{"compound": "Sr2TiSnO6", "space_group": "I4/m, No. 87", "method": "DFT (r2SCAN)", "remark": "doubtful: the cell and its end members may not have kept one structure", "ΔE_mix vs. I4/mcm SrTiO3 and I4/mcm SrSnO3 [meV/atom]": 4.497}